| compound | space group | system | theory | remark | surface formation energy [J m-2] |
|---|---|---|---|---|---|
| tetragonal RhPb2 (101) surface | No. 140 | 6.6 Å slab | DFT (PBE) | doubtful: it includes the strain energy of another functional's geometry | 0.6 |
| monoclinic CuAl6 (100) surface | No. 12 | 11.2 Å slab | DFT-LDA | doubtful: it includes the strain energy of another functional's geometry | 1.1 |
| HfZrZn | I4mm | (110) surface, 6.8 Å film | DFT (PBEsol) | - | 1.9 |
| orthorhombic ordered Ge0.5Si0.5O2 (010) surface | No. 65 | 6.1 Å slab | MACE-MPA-0 (machine-learned potential) | - | 0.8 |